Computed values

When Co3Ni2Cu2 [#12] is calculated with DFT-PBEsol, the lattice constant a is 10.68 Å, the lattice constant b is 2.470 Å, the lattice constant c is 6.079 Å, the density is 9.389 g/cm³, the mean distance to the nearest neighbour is 2.427 Å and the β of the conventional cell is 111.6 °.
When In3GaPAs3 [#8] is calculated with DFT (r2SCAN), the lattice constant a is 13.95 Å, the lattice constant b is 4.204 Å, the lattice constant c is 7.284 Å, the density is 5.287 g/cm³, the mean distance to the nearest neighbour is 2.517 Å and the β of the conventional cell is 99.84 °.
When C8H8BrNSe2 [#4] (at 2 GPa) is calculated with r2SCAN+D3(BJ), the lattice constant a is 3.740 Å, the lattice constant b is 9.607 Å, the lattice constant c is 12.47 Å, the density is 2.641 g/cm³, the mean distance to the nearest neighbour is 1.250 Å and the shortest distance from C to its first shell of neighbours is 1.079 Å.
When Al3Ga3N3P2As [#1] is calculated with DFT (r2SCAN), the lattice constant a is 6.124 Å, the lattice constant b is 7.033 Å, the lattice constant c is 8.542 Å, the density is 4.235 g/cm³ and the mean distance to the nearest neighbour is 2.043 Å.